DFT results

| Crystal | Space group | Case | expt. | Method | Remark | Result |
|---|---|---|---|---|---|---|
| CuGa$_2$AsSe$_2$ | I-4m2 | - | - | a search for surface states (r2SCAN+rVV10) | - | calculated in-gap extent of unoccupied surface states below the bulk CBM 0.00 eV; calculated intrusion of filled surface bands into the bulk gap 0.00 eV; calculated part of the energy gap E$_g$ taken up by surface states 0.00 eV |
| Ga$_2$SiTe | I-42d | bromine-on-tellurium substitution (Br$_{Te}$) | - | a hydrogen-like model (on r2SCAN's band mass) | a hydrogen-like estimate | HSE06 donor ionization energy 0.01 eV; deepest defect level from the nearest band edge (HSE06) 0.01 eV |
| Ta3Sn | Pm-3n | (310) surface | - | r2SCAN | - | electron work function 4.1 eV |
| orthorhombic Ni$_3$(AsO$_4$)$_2$ | - | - | Ni3(AsO4)2 (phase not stated): formation enthalpy = -1849.3 kJ/mol (298.15 K) | r2SCAN | - | heat of formation -1.3 eV per atom |
| SrPd$_2$Pt$_3$ | P6/mmm | (30-31)-oriented surface | - | r2SCAN | - | E$_{surf}$ 1.6 J m⁻² |
| Au3Sb | Pmmn | (012) surface | - | r2SCAN | - | E$_{surf}$ 0.5 J m⁻² |
| LaCuTeS | P2$_1$/c | - | - | DD-r2SCANH with spin-orbit coupling | - | calculated electronic band gap 0.9 eV |
| CaAg$_6$Si$_2$ | P4/mmm | - | - | PBEsol | - | heat of formation -0.2 eV per atom |
| Sb$_2$TeS$_2$ | Pnma | - | - | r2SCAN+rVV10 | - | bulk modulus 30 GPa |
| Li$_3$Al$_2$VO$_6$ | C2/m | (131)-oriented surface | - | the study of adsorption in HSE06 (starting from r2SCAN's structures) | - | adsorption energy E$_{ads}$ of CO calculated with the HSE06 hybrid functional -0.58 eV; adsorption energy E$_{ads}$ of H$_2$O calculated with the HSE06 hybrid functional -0.67 eV; adsorption energy of CO relative to that of H$_2$O at the HSE06 level 0.09 eV |
| C$_2$N$_2$ | Pbca | - | - | HSE06 | - | calculated electronic band gap 5.9 eV |
| In$_3$AsSe$_6$ | Cm | - | - | HSE06+D3 | - | heat of formation -0.5 eV per atom |
| Mg$_3$ZnV$_{16}$O$_{36}$ | P1 | - | - | r2SCAN+U | the magnetic order is undecided | maximum atomic magnetic moment μ$_{max}$ 0.72 μB; magnetic polarization J 0.00 T |
| PrInO3 | Pnma | (121) surface | - | r2SCAN+rVV10 | 4f levels left out | VBM depth below vacuum 6.1 eV |
| Ti$_6$NiC$_4$ | C2/m | - | - | r2SCAN | - | area-averaged γ of the equilibrium crystal shape (ECS) 1.797 J m⁻²; proportion of the equilibrium particle surface occupied by the dominant facet type 46 %; flatness of the minimum-surface-energy crystal shape 1.24; Wulff shape elongation 1.03; sphericity of the Wulff shape 0.87; 5 nm particle formation energy -0.526 eV per atom |
| andalusite-type Al$_2$GeO$_5$ | - | iron interstitial (Fe$_{i}$) | - | r2SCAN | with one Ge atom pushed out of its site | lattice volume expansion due to a single iron interstitial 6.9 Å³ |
| Nb5GaC2 | Immm | - | - | r2SCAN | - | E$_{form}$ of the lowest-energy stoichiometric antisite pair 2.62 eV |
| Pd2ErSi2 | No. 139 | - | - | r2SCAN | - | modulus of rigidity (G) 57 GPa; elastic modulus (E) 152 GPa |
| Ca2Pt4AlSi3 | P-4m2 | - | - | r2SCAN, harmonic | - | min ω$_{opt}$(Γ) (r2SCAN, < 0 if imaginary) 60 1/cm; r2SCAN frequency of the highest-lying Γ phonon before the LO-TO correction 365 1/cm; lowest phonon frequency at cell-doubling wave vectors from r2SCAN (negative values denote imaginary modes) 37 1/cm; r2SCAN most negative phonon frequency (0 if no imaginary modes) -27 1/cm; maximum phonon energy ħω_max (r²SCAN) 365 1/cm |
| Ir3S8 | R-3 | - | - | r2SCAN+rVV10 | - | Wulff shape elongation 1.11; flatness of the minimum-surface-energy crystal shape 1; proportion of the equilibrium particle surface occupied by the dominant facet type 33 %; area-averaged γ of the equilibrium crystal shape (ECS) 1.125 J m⁻²; 5 nm particle formation energy -0.315 eV per atom; sphericity of the Wulff shape 0.96 |
| ZrZn2Sn | P4/mmm | - | - | r2SCAN | - | net magnetization 0.0 μ_B/atom |
| YNiAl | P-62m | - | - | r2SCAN | - | average volume per atom 18 Å^3/atom |
| NaV$_3$O$_7$ | Pnma | - | - | r2SCANh | - | heat of formation -2.6 eV per atom |
| ScPd$_7$Ge$_2$ | I4/mmm | - | - | r2SCAN | - | modulus of rigidity (G) 52 GPa; elastic modulus (E) 140 GPa |